Calculated properties

With r²SCAN, we obtain for a Ga atom (bonded to 5 O; to 4 O without the defect; 2.63 Å from the defect) at interstitial H (charge +1; as a hydroxyl; nearest metals Ga at 2.5 Å, Ga at 2.6 Å, In at 2.8 Å, Ga at 2.8 Å and Ga at 2.8 Å) in a-InGaO (In:Ga = 1:5) (remark: such values missed their lab check; a learned potential made the glass; includes a lasting rearrangement of the glass) a C_Q (e²qQ/h) of ⁷¹Ga of 26.0 MHz and a ηQ of 0.50.
With LAK on r²SCAN geometries, we obtain for a Ga atom (bonded to 4 O; 3.89 Å from the defect) at interstitial H (charge -1; as H on metal; nearest metals Ga at 1.6 Å, Ga at 2.6 Å, Ga at 2.7 Å, Ga at 2.8 Å and Zn at 2.9 Å) in amorphous Ga-Zn oxide (Ga:Zn = 5:1) (remark: such values missed their lab check; a learned potential made the glass; usually not the lowest form at this charge) a C_Q (e²qQ/h) of ⁷¹Ga of 10.1 MHz.